First-principles data

With r2SCAN-D4//ωB97X-D3(BJ), we obtain for ion-pair production of F⁻ and the loosely bound complex [SF3Cl]⁺ from SF4Cl by electron impact in the gas phase (remark: not checked against measurements) a thermochemical threshold energy at 0 K of 9.40 eV.
Calculations on the reaction SiH2F(g) + e⁻ → SiHF(g) + H⁻(g) with CCSD(T)//ωB97X-D3(BJ) (remark: not checked against measurements) yield a thermochemical threshold energy at 0 K of 1.73 eV.
With PBE0-D3(BJ)//ωB97X-D3(BJ), we obtain for the gas-phase dissociative electron attachment e⁻ + HfCl2(NH2)2 → HfCl(NH2)2⁻ + Cl (remark: not checked against measurements) a thermochemical threshold energy at 0 K of 4.84 eV.
Calculations on the gas-phase dissociative ionization e⁻ + La(iPrCp)2 → La(iPrCp)⁺ (rearranged) + iPrCp + 2 e⁻ with PBE0-D3(BJ)//ωB97X-D3(BJ) (remark: not checked against measurements) yield a thermochemical threshold energy at 0 K of 8.72 eV.